DFT results

tetragonal Cu2As (001) surface (#129), thickness t = 11.9 Å | revPBE (remark: doubtful: it includes the strain energy of another functional's geometry) | surface energy γ: 0.6 J/m^2
chalcopyrite ZnGeAs2 (I-42d), (110) surface, 4.1 Å film | optB86b-vdW (remark: doubtful: it includes the strain energy of another functional's geometry) | surface energy γ: 0.6 J/m^2
orthorhombic Ag2SO4 (001) surface, thickness t = 6.1 Å | DFT (LDA) (remark: doubtful: it includes the strain energy of another functional's geometry) | surface energy γ: 0.6 J/m^2
beta-Si3N4 (0001) surface, thickness t = 4.4 Å | DFT-PBE | surface energy γ: 2.8 J/m^2 [measured: Si3N4 (phase not stated): mean surface energy = 1.8 J/m² (clean powder)]
TiNbSi4 (Amm2), (010) surface, 3.6 Å film | DFT-PBEsol (remark: doubtful: it includes the strain energy of another functional's geometry) | surface energy γ: 2.4 J/m^2
C40 VSi2 (0001) surface (#180), thickness t = 6.3 Å | RPBE (remark: doubtful: it includes the strain energy of another functional's geometry) | surface energy γ: 2.0 J/m^2
tetragonal V2CN (110) surface (#123), thickness t = 6.2 Å | DFT (LDA) | surface energy γ: 1.7 J/m^2
hexagonal ScGa3C3 (11-20) surface (#187), thickness t = 8.6 Å | DFT-r2SCAN | surface energy γ: -0.2 J/m^2
rhombohedral SrSi2 (11-20) surface (#166), thickness t = 5.8 Å | r²SCAN+D3(BJ) (remark: doubtful: it includes the strain energy of another functional's geometry) | surface energy γ: 1.0 J/m^2
monoclinic ZrO2 (010) surface, thickness t = 10.5 Å | DFT-PBEsol (remark: doubtful: it includes the strain energy of another functional's geometry) | surface energy γ: 2.4 J/m^2 [measured: ZrO2 (monoclinic, P21/c): mean surface energy = 2.9 J/m² (surface enthalpy, hydrated surface, averaged over facets, calorimetry on nanoparticles)]
tetragonal ordered Hf0.5Ti0.5N (110) surface (#123), thickness t = 8.7 Å | DFT-r2SCAN (remark: doubtful: it includes the strain energy of another functional's geometry) | surface energy γ: 1.5 J/m^2
orthorhombic Si2CGe (100) surface (#31), thickness t = 8.4 Å | SevenNet-0 (machine-learned potential) | surface energy γ: 0.9 J/m^2
tetragonal CuBiOTe (100) surface (#129), thickness t = 8.1 Å | DFT-PBE | surface energy γ: 0.3 J/m^2
trigonal Ga2NAs (11-20) surface (#156), thickness t = 7.1 Å | DFT-PBEsol | surface energy γ: 0.1 J/m^2
orthorhombic CoNiSi2 (100) surface (#31), thickness t = 9.5 Å | PET-OMAD-S (machine-learned potential) | surface energy γ: 2.3 J/m^2
bcc Fe (110) surface (#229), thickness t = 10.0 Å | EAM (force field) | surface energy γ: 1.7 J/m^2 [measured: Fe (bcc, Im-3m): mean surface energy = 2.1 J/m²]
rhombohedral CsBrF6 (11-20) surface (#148), thickness t = 11.9 Å | DFT-PBE (remark: doubtful: it includes the strain energy of another functional's geometry) | surface energy γ: 0.0 J/m^2
monoclinic BaSeS (010) surface (#9), thickness t = 7.4 Å | SevenNet-0+D3(BJ) (machine-learned potential) | surface energy γ: 0.6 J/m^2
Li3PS4 (I-42m), (100) surface, 13.9 Å film | PW91 (remark: doubtful: it includes the strain energy of another functional's geometry) | surface energy γ: 0.5 J/m^2
karrooite (MgTi2O5), (001)-oriented surface, thickness t = 15.2 Å | r²SCAN+rVV10 (remark: doubtful: it includes the strain energy of another functional's geometry) | surface energy γ: 1.6 J/m^2
hexagonal ScAu3 (0001) surface (#194), thickness t = 7.2 Å | DFT (LDA) (remark: doubtful: it includes the strain energy of another functional's geometry) | surface energy γ: 1.4 J/m^2
monoclinic ordered NbAs0.5P0.5 (010) surface (#7), thickness t = 14.5 Å | DFT-PBEsol (remark: doubtful: it includes the strain energy of another functional's geometry) | surface energy γ: 2.2 J/m^2
orthorhombic ordered Sn0.5Ge0.5Se (110) surface (#36), thickness t = 8.3 Å | DFT-PBE | surface energy γ: 0.2 J/m^2
cotunnite-type BaF2 (001) surface, thickness t = 12.0 Å | PET-OMAD-S (machine-learned potential) | surface energy γ: 0.4 J/m^2 [measured: BaF2 (Fm-3m): surface energy = 0.28 J/m² (experimental)]